Simulation summary

Compound & Space group & expt. & Method & ΔHf [eV atom⁻¹] \\
\hline
Ce2ZrO6 & P-3m1 & - & r2SCAN meta-GGA & -3.68 \\
K2Be2O3 & R-3m & - & r2SCAN+rVV10 & -2.30 \\
BaSn2S5 & Fd-3m & - & r2SCAN+rVV10 & -0.98 \\
Li1 Pb3 Pt2 & #160 & - & r2SCAN meta-GGA & -0.35 \\
Al1 P2 Rb1 Zn1 & #119 & - & r2SCAN meta-GGA & -0.65 \\
CsCl-type MgPd & #221 & - & r2SCAN meta-GGA & -0.71 \\
Br2 Cu4 S1 & #4 & - & r2SCAN+D4 & -0.25 \\
Nb1 Ti3 & #63 & - & r2SCAN meta-GGA & 0.06 \\
N2 P1 Rb1 & #122 & - & r2SCAN meta-GGA & -0.63 \\
Ba1 Bi1 Pb1 Pd1 & #63 & - & r2SCAN+rVV10 & -0.70 \\
Pr1 Rh3 Si2 & #74 & - & r2SCAN+rVV10 & -1.10 \\
F3 Sb1 & #44 & F3 Sb1 (Ama2): formation enthalpy -916 kJ/mol (298 K) & r2SCAN+D3 & -2.48 \\
Cr1 La2 O6 & #15 & - & r2SCAN meta-GGA & -3.04 \\
Cl3 F1 O2 W2 & #8 & - & r2SCAN+rVV10 & -1.73 \\
Cu1 N1 Sr1 & #63 & - & r2SCAN+rVV10 & -0.53 \\
Nd2 O9 Ti3 & #62 & - & r2SCAN meta-GGA & -3.50 \\
Cl4 K3 Na1 & #221 & - & r2SCAN meta-GGA & -2.17 \\
Cs1 Hg1 Ni3 S2 & #166 & - & r2SCAN meta-GGA & -0.54 \\
Mg2RhPdSb2 & P-4m2 & - & r2SCAN meta-GGA & -0.62 \\
NaNbO2 & P63/mmc & - & r2SCAN+rVV10 & -2.52 \\
O6 V2 Zn1 & #146 & - & r2SCAN meta-GGA & -2.24 \\
Na2SO4 & C2 & Na2SO4 (Fddd): formation enthalpy -1387.1 kJ/mol (298.15 K) & HSE06 hybrid DFT & -1.82 \\
La3 Li4 Na1 & #123 & - & r2SCAN meta-GGA & 0.03 \\
Br2 Cd1 & #58 & Br2 Cd1 (R-3m): formation enthalpy -314.6 kJ/mol (298 K) & r2SCAN+rVV10 & -1.00 \\